Simulation summary

TaPd [P4/nmm], (001)-plane biaxial strain: +3% by r²SCAN+rVV10 -> DOS within ~0.2 eV of EF 0.508 states/eV per atom, mean Fermi velocity ⟨vF⟩ 4.652 10⁵ m/s, E(ε) − E(0) 27.70 meV atom⁻¹, avg. in-plane stress (+ = tension) 9.000 GPa
HfMo3N4 [Pm-3m], constrained to the HfTi3N4 lattice by DFT-HSE06 -> DOS within ~0.2 eV of EF 0.537 states/eV per atom
MgCuSn [F-43m] by vdW-DF -> DOS within ~0.2 eV of EF 0.341 states/eV per atom, mean Fermi velocity ⟨vF⟩ 9.965 10⁵ m/s, Drude plasma energy ħω_p averaged over directions 6.986 eV, product of resistivity and electron mean free path, averaged over directions 10.84 10⁻¹⁶ Ω m²
Ga3AlN3Sb [Cm], under biaxial strain of +2.4% in the (001) plane, other dimensions fixed by r²SCAN+D4 -> DOS within ~0.2 eV of EF 0.021 states/eV per atom, E(ε) − E(0) 15.31 meV atom⁻¹, avg. in-plane stress (+ = tension) 6.751 GPa
LaNiCuSi [P-6m2] by SCAN -> DOS within ~0.2 eV of EF 0.707 states/eV per atom
VAu3Cu2 [P4/mmm], constrained to the VPd3Cu2 lattice by DFT-PBEsol -> DOS within ~0.2 eV of EF 0.596 states/eV per atom, Drude plasma energy ħω_p averaged over directions 5.889 eV, free-carrier plasma energy in the ab plane 6.298 eV, intraband plasma energy for polarisation parallel to the c axis 4.972 eV, product of resistivity and electron mean free path, averaged over directions 8.111 10⁻¹⁶ Ω m², basal-plane ρλ 6.973 10⁻¹⁶ Ω m²
SrPdZn3 [I4mm] by r²SCAN+rVV10 -> DOS within ~0.2 eV of EF 0.424 states/eV per atom
fcc Ca [Fm-3m], +1.5% uniaxial strain along [111] by SCAN -> DOS within ~0.2 eV of EF 1.158 states/eV per atom, mean Fermi velocity ⟨vF⟩ 4.494 10⁵ m/s, Drude plasma energy ħω_p averaged over directions 4.671 eV, free-carrier plasma energy in the ab plane 4.723 eV, intraband plasma energy for polarisation parallel to the c axis 4.566 eV, product of resistivity and electron mean free path, averaged over directions 12.60 10⁻¹⁶ Ω m²
ScAgCuIn [F-43m] by SG4 -> DOS within ~0.2 eV of EF 0.379 states/eV per atom, mean Fermi velocity ⟨vF⟩ 5.958 10⁵ m/s
MgTiZnPt [F-43m] by DFT (LDA) -> DOS within ~0.2 eV of EF 0.498 states/eV per atom, mean Fermi velocity ⟨vF⟩ 2.887 10⁵ m/s
RuRh2Ag [P3m1], constrained to the RuCo2Ag lattice by DFT-PBEsol -> DOS within ~0.2 eV of EF 1.163 states/eV per atom, mean Fermi velocity ⟨vF⟩ 3.467 10⁵ m/s
Zr2TiSn [P4/mmm] by r²SCAN+D3(BJ)-ATM -> DOS within ~0.2 eV of EF 1.057 states/eV per atom, mean Fermi velocity ⟨vF⟩ 2.749 10⁵ m/s